| formula | symmetry | system | theory | remark | result |
|---|---|---|---|---|---|
| elemental silver (Ag) | Fm-3m, No. 225 | substitutional P solute on the Ag site at a coherent (111) twin boundary, relative to the bulk site | PBEsol on rescaled r2SCAN geometries (VASP) | not checked against measurements | site energy ΔE in a hexagonal (ABA) stacking environment, 0.0 Å from the central plane of the planar defect -0.040 eV; E_seg (cubic stacking, 2.4 Å from the fault midplane) -0.029 eV |
| Al3Sc | Pm-3m | Cu on Sc's site at the coherent twin boundary on (111), a mirror twin, relative to its site in the bulk | PBEsol on rescaled r2SCAN geometries (VASP) | not checked against measurements; the reference site may not be converged | site energy ΔE for 12-fold Al coordination, 0.0 Å from the central plane of the planar defect -0.135 eV; site energy ΔE for 12-fold Al coordination, 2.3 Å from the central plane of the planar defect -0.213 eV |
| cadmium(II) selenide (CdSe) | P63mc, No. 186 | I_Se at the (0001) I2 stacking fault, net charge +1, measured from its energy in the bulk on whichever side of the polar fault is lower in energy | HSE06 on r2SCAN geometries (VASP) | not checked against measurements; uncertain by about 0.01 eV from the potential step across the fault | site energy E_site in cubic (ABC) stacking at a distance of 0.4 Å from the central plane of the fault in the anion-face direction 0.012 eV; site energy at 3.1 Å from the fault center toward the cation face (cubic stacking) 0.043 eV; segregation energy E_seg (negative if favourable) in locally hexagonal stacking, 4.0 Å from the fault centre on the anion-face side -0.004 eV |
| BAs | F-43m | Sb on B's site at the coherent twin boundary on (111), a rotation twin, charge 0, relative to its site in the bulk | PBEsol on rescaled r2SCAN geometries (VASP) | not checked against measurements | segregation energy E_seg (negative if favourable) in locally hexagonal stacking, 1.1 Å from the fault centre on the anion-face side 0.006 eV; site energy at 1.7 Å from the fault center toward the cation face (cubic stacking) -0.364 eV |
| iridium (Ir) | Fm-3m, No. 225 | silver impurity atom on the (111) facet, unreconstructed vicinal (332) surface, close-packed B-type steps (triangular microfacet), terrace width 12.5 Å, one Ag per 8.1 Å of step length, relative to Ag substituting for a surface Ir atom at the terrace center | r2SCAN+rVV10 on rescaled PBEsol geometries | not checked against measurements | E_site (solute replacing Ir at the step edge) -0.58 eV; site energy of the solute embedded in the lower terrace in place of a top-layer iridium atom at the step foot 0.96 eV; site energy as a step-attached adatom (extra Ir atom referenced to the bulk) -0.58 eV; relative energy of the adatom-on-terrace configuration (additional Ir atom taken at the bulk energy per atom) -0.07 eV |
| SiC | F-43m | interstitial Cu at the intrinsic stacking fault on (111), charge +1, relative to its lowest site in the bulk on the polar fault's lower-energy side | r2SCAN (VASP) | not checked against measurements; uncertain by about 0.01 eV from the potential step across the fault | relative energy of the site coordinated by 4 C, 11.0 Å from the fault centre towards the anion-terminated face 0.247 eV; relative energy of the site coordinated by 4 C, 13.5 Å from the fault centre towards the anion-terminated face 0.245 eV; site energy at 13.5 Å from the fault center toward the cation face, next to 4 Si and 6 C 1.627 eV |
| copper (Cu) | Fm-3m, No. 225 | palladium impurity atom on the (111) facet, unreconstructed vicinal (332) surface, close-packed B-type steps (triangular microfacet), terrace width 11.7 Å, one Pd per 7.6 Å of step length, relative to Pd substituting for a surface Cu atom at the terrace center | RPBE on rescaled PBEsol geometries | not checked against measurements | E_site (solute replacing Cu at the step edge) 0.04 eV; site energy of the solute embedded in the lower terrace in place of a top-layer copper atom at the step foot 0.02 eV; site energy as a step-attached adatom (extra Cu atom referenced to the bulk) 0.43 eV; relative energy of the adatom-on-terrace configuration (additional Cu atom taken at the bulk energy per atom) 1.08 eV |
| cobalt metal (Co) | Fm-3m, No. 225 | silicon impurity atom on the (111) facet, unreconstructed vicinal (332) surface, close-packed B-type steps (triangular microfacet), terrace width 11.3 Å, one Si per 7.3 Å of step length, relative to Si substituting for a surface Co atom at the terrace center | RPBE on rescaled PBEsol geometries | not checked against measurements | E_site (solute replacing Co at the step edge) -0.11 eV; site energy of the solute embedded in the lower terrace in place of a top-layer cobalt atom at the step foot 0.39 eV; site energy as a step-attached adatom (extra Co atom referenced to the bulk) 0.42 eV; relative energy of the adatom-on-terrace configuration (additional Co atom taken at the bulk energy per atom) 1.21 eV |
| metallic rhodium (Rh) | Fm-3m, No. 225 | copper impurity atom on the (111) facet, unreconstructed vicinal (332) surface, close-packed B-type steps (triangular microfacet), terrace width 12.3 Å, one Cu per 8.0 Å of step length, relative to Cu substituting for a surface Rh atom at the terrace center | RPBE on rescaled PBEsol geometries | not checked against measurements | E_site (solute replacing Rh at the step edge) -0.20 eV; site energy of the solute embedded in the lower terrace in place of a top-layer rhodium atom at the step foot 0.29 eV; site energy as a step-attached adatom (extra Rh atom referenced to the bulk) -0.03 eV; relative energy of the adatom-on-terrace configuration (additional Rh atom taken at the bulk energy per atom) 0.51 eV |